Simulation summary

Formula	Symmetry	Case	Functional	Remark	Result
YZnPO	R-3m	Y-site vacancy (V_{Y})	r2SCAN with HSE06 band edges	-	E(0/−1) - E_VBM 0.02 eV; E_CBM - E(0/−1) 2.02 eV; E(−1/−2) - E_VBM 0.09 eV; E_CBM - E(−1/−2) 1.95 eV; E(−2/−3) - E_VBM 0.21 eV; E_CBM - E(−2/−3) 1.83 eV
Zr2NiAl3	R-3m	(01-12) surface, NiAl-terminated, with Zr beneath	DFT-r2SCAN	-	work function φ 4.4 eV
cubic double perovskite Ba2ScTaO6	-	-	r2SCAN with HSE06 band edges	-	p-type pinning energy E_pin(p) − E_VBM 1.00 eV; n-type doping limit below the CBM 0.04 eV
rhombohedral GeTe	-	Cu at an interstitial site (Cu_{i}), in the growth that favours it most	r2SCAN+rVV10 with HSE06 band edges	-	formation energy ΔE_f with the Fermi level at the center of the bandgap 1.42 eV
NaBa3TaO6	R-3c	electron self-trapping	DFT-r2SCAN	-	self-trapping energy 0.02 eV; depth of the level below the bottom of the conduction band 0.93 eV; structural distortion energy ΔE_dist 0.91 eV
AgIn0.25Al0.75Te2	I-42d	random alloy	r2SCAN+rVV10	-	formation enthalpy -0.4 eV atom⁻¹
GaSnON	Pca21	-	DFT-HSE06	-	theoretical monolayer bandgap E_g 3.49 eV
Cs2ZrF6	P-3m1	electron self-trapping	DFT-r2SCAN	-	self-trapping energy 1.42 eV; depth of the level below the bottom of the conduction band 2.99 eV; structural distortion energy ΔE_dist 1.57 eV; hopping activation energy E_a 0.36 eV
NbO(AsO4)	P4/n	As-site vacancy (V_{As}), in the growth that favours it most	r2SCAN with HSE06 band edges	further charges may be stable	E_form at the VBM (q = -3) 15.32 eV; E_form at the VBM (q = -5) 21.53 eV
Cu2MgSnTe4	I-42m	F on Te's site	r2SCAN+rVV10 with HSE06 band edges	further charges may be stable	E(+1/−1) - E_VBM 0.34 eV; E_CBM - E(+1/−1) 0.59 eV
BaTi4O9	Pmmn	(011) surface, BaO-terminated, with O beneath	DFT-r2SCAN	-	theoretical E_g,surf 3.03 eV
CaCu3Sn4O12	Im-3	-	DFT-r2SCAN	-	average volume per atom 11 Å³ per atom